First-principles data

vdW-DF-cx predicts that cattierite (cobalt disulfide) has a C33 of 258 GPa, a C44 of 80.0 GPa and a C66 of 80.0 GPa.
LDA predicts that pyrite iron(II) disulfide has a C33 of 487 GPa, a C44 of 133 GPa and a C66 of 133 GPa. Experimentally, it has a C44 of 105.2 GPa (pyrite, single crystal, 298 K).